First-principles data

Compound, System, Method, Remark, Result
"hydroxylated (101) surface of α-cristobalite SiO2, 4.9 OH nm⁻², all single silanols", "reaction O-InMe2* + H2O → O-InMe(OH)* + CH4 (co-reactant's ligand exchange; following O-H* + InMe3 → O-InMe2* + CH4; the grafted In is bonded to one O and one OH of the surface), 1.63 nm² surface cell", ωB97M-V//r2SCAN+rVV10 with a CCSD(T) cluster correction, r2SCAN+rVV10 missed its lab check on barriers, activation energy from the adsorbed state 1.37 eV; E_TS − E(separated reactants) 0.64 eV; ΔE‡_rev (adsorbed products) 1.72 eV
H-terminated Si(100)-(2×1) with one H per dimer atom, "reaction Si-H* + Si2Cl6 → Si-Cl* + SiH(SiCl3)Cl2 (ligand's swap with surface hydrogen; SiCl3 = trichlorosilyl), 1.18 nm² supercell", r2SCAN+rVV10, not checked against measurements, activation energy from the adsorbed state 1.53 eV; barrier height measured from the separated reactants 1.03 eV; ΔE‡_rev (adsorbed products → TS) 1.40 eV; effective barrier with desorption included (largest climb from any state to a later one along the reaction path) 1.53 eV